Computed values

bare tungsten(110), inhibitor layer of butanethiol (bound by BuSH → C4H9* + S* + ½ H2), 1.48 nm² periodic slab model; optB88-vdW//r2SCAN+rVV10 (remark: r2SCAN+rVV10 missed its lab check on layers' densities and losses; the first product reacted further; this form may be reached only by further steps); saturation uptake per unit area, until sites run out or further molecules gain over 1.5 eV less than the first 3.4 molecules per nm²
OH-terminated amorphous SiO₂ (4.1 OH nm⁻²), inhibitor layer of acetic acid (bound by AcOH + OH* → C2H3O2* + H2O), 1.45 nm² periodic slab model; ωB97M-V//r2SCAN+rVV10 (remark: r2SCAN+rVV10 missed its lab check on layers' densities and losses; one patch of a glass that a learned potential made; the slab has a lower form); saturation uptake per unit area, until sites run out or further molecules gain over 0.5 eV less than the first 3.4 molecules per nm²